Simulation summary

Compound, Symmetry, Case, Theory, Remark, Average outward breathing displacement of the defect's nearest neighbours [Å], Maximum host-atom displacement [Å]
AlCuPt2, P4/mmm, "neutral point defect Pt_{Al}, simulation box of 32 atoms", r²SCAN, -, 0.028, 0.080
GaMnCu2Se4, I-42m, "neutral point defect Va_{Ga}, simulation box of 32 atoms", r²SCAN, -, 0.027, 0.126
FeIr2Rh, Pmm2, "neutral Ir vacancy (next to 4 Fe, 6 Ir and 2 Rh), 32-atom cell", GGA-PBEsol, not the ground state, -0.035, 0.048
KMgAgSe2, Cmme, "neutral Ag-on-Mg antisite, 30-atom cell", r²SCAN, -, 0.107, 0.162
CsRbS2, Imm2, "neutral Cs vacancy, 32-atom cell", r²SCAN, -, 0.119, 0.273
Ni6PtCo2Fe3, Pmm2, "neutral point defect Fe_{Pt}, simulation box of 48 atoms", r²SCAN, -, -0.031, 0.072
PtAgScO4, Imma, "neutral point defect Va_{O} (next to 1 Ag, 1 Pt and 2 Sc), simulation box of 28 atoms", r²SCAN, -, -0.080, 1.004
Cu2MgBa2, P4/mbm, "neutral point defect Va_{Cu}, simulation box of 40 atoms", r²SCAN, "doubtful: the cells may differ in a second way, such as a distortion that only some of them made, so their differences needn't come from the stated change", 0.437, 0.437
ZnIrFe2, Cmmm, "neutral point defect Ir_{Zn}, simulation box of 32 atoms", GGA-PBEsol, -, -0.003, 0.020
NbZr4HfN6, P3m1, "neutral point defect Va_{N} (site 1 of 6), simulation box of 36 atoms", r²SCAN, -, 0.048, 0.089
Al3Ca2Si4, P21, "neutral point defect Al_{Ca} (18-fold site), simulation box of 36 atoms", r²SCAN, -, -0.050, 0.481
Ni4PtCoFe6, Cm, "neutral point defect Pt_{Ni} (site 3 of 4), simulation box of 36 atoms", r²SCAN, -, 0.056, 0.088